Simulation summary

We ran MACE-MPA-0 (machine-learned potential) on wurtzite BAs [P63mc] and found that its bulk modulus K is 165 GPa. In the lab, BAs (cubic, F-43m) shows a bulk modulus of 148 GPa. When HfAl2 [Fd-3m] is calculated with GGA-PBEsol, the formation energy per atom is -0.4 eV per atom. When a sheet of ordered InSe0.5S0.5 (+1.2% biaxial strain in its plane) is calculated with MS2 (remark: doubtful), the electron affinity χ is 4.5 eV. When ZnHgS2 [P-4m2] (+0.75% uniaxial strain along [100]) is calculated with GGA-PBE (remark: without LO-TO splitting), the highest Γ-point phonon frequency is 289 cm⁻¹. We ran GGA-PBEsol on GaAl2As3 [Imm2] (at 1.5 GPa) (remark: doubtful) and found that its effective mass of electrons is 0.32 mₑ. When ordered MgS0.75Te0.25 [P3m1] is calculated with r2SCAN meta-GGA, the lowest optical phonon frequency at Γ (imaginary shown as negative) is 42.11 cm⁻¹. We ran PET-OMat-S (machine-learned potential) on TiNbV2N4 [P3m1] and found that its isotropic shear modulus μ (Hill approximation) is 72.81 GPa, its polycrystalline Young's modulus (Hill) is 198.1 GPa, its elastic constant C11 is 322.9 GPa, its elastic constant C12 is 247.0 GPa, its elastic constant C13 is 120.7 GPa and its elastic constant C33 is 505.7 GPa. We ran PBEsol0 on MoAsBr [R3m] (at 1 GPa) and found that its calculated band gap E_g is 1.5 eV. We ran MACE-MPA-0 (machine-learned potential) on NbCo6Ge3Si3 [P6mm] (+4.5% shear strain between [0001] and [1-100]) and found that its strain energy per atom is 5.411 meV per atom and its shear component of the stress tensor is 3.146 GPa. When wurtzite AlSb (+2.25% biaxial strain in the (0001) plane, other dimensions held) is calculated with GW (G0W0 from PBE), the calculated band gap E_g is 1.4 eV. Measurements on unstrained AlSb (phase not stated) find a band gap of 1.6 eV (indirect, approximate absorption edge, optical absorption). We ran GGA-PBEsol on Mn2SSe [C2/m] and found that its shortest S nearest-neighbour distance is 2.509 Å and its first-shell S bond distance (max.) is 2.544 Å. When a sheet of TiVSe2Te2 is calculated with GGA-PBEsol, the magnetic moment per atom is 0.2 μB per atom.